| Formula | Symmetry | Case | Method | Remark | Ionisation energy of the Ga acceptor (E_A − E_VBM) [eV] | Trap depth of the deepest defect level, relative to the nearest band edge [eV] |
|---|---|---|---|---|---|---|
| Al5 As9 Be2 Si2 | C2 | Ga replacing Si | a hydrogen-like model (on r2SCAN's band mass) | a hydrogen-like estimate | 0.09 | 0.09 |